adsorbed N$_2$ on alpha-cristobalite SiO$_2$(101), 4.9 single SiOH/nm², coverage 0.61 per nm², intact by HSE06-D3//r2SCAN+rVV10 (remark: the same calculation in r2SCAN+rVV10 missed its lab check) => E$_{ads}$ (negative for stable adsorption) -0.18 eV